DFT results

Task: estimate the RPBE//rev-vdW-DF2 result for the reaction Mo(PF3)6(g) + 9 H2(g) + 6 NH3(g) → Mo(s) + 3 N2(g) + 6 PH3(g) + 18 HF(g) (remark: this method missed its lab check, putting depositions too far uphill).
Answer: ΔG_rxn (400 °C, each gas at 1 bar) -0.44 eV

Q: What does r2SCAN+rVV10//rev-vdW-DF2 give for the reaction 1/2 [RhCl(PF3)2]2(g) + 1/2 H2(g) → Rh(s) + 2 PF3(g) + HCl(g) (remark: this method missed its lab check, putting depositions too far uphill)?
A: The ΔG_rxn (200 °C, each gas at 1 bar) is -0.07 eV.

Task: estimate the RPBE//rev-vdW-DF2 result for the reaction RuCp2(g) + SiCl4(g) + 7 H2(g) → RuSi(s) + 5 C2H4(g) + 4 HCl(g) (remark: this method missed its lab check, putting depositions too far uphill).
Answer: ΔG_rxn (300 °C, each gas at 1 bar) 0.08 eV and ΔG_rxn (400 °C, each gas at 1 bar) -0.12 eV

Task: estimate the RPBE//rev-vdW-DF2 result for the reaction Ru(Me-amd)2(CO)2(g) → Ru(s) + 2 C2H4(g) + 4 HCN(g) + 2 CO(g) + 3 H2(g) (Me-amd: N,N'-dimethylacetamidinate) (remark: this method missed its lab check, putting depositions too far uphill).
Answer: ΔG_rxn (200 °C, each gas at 1 bar) -0.28 eV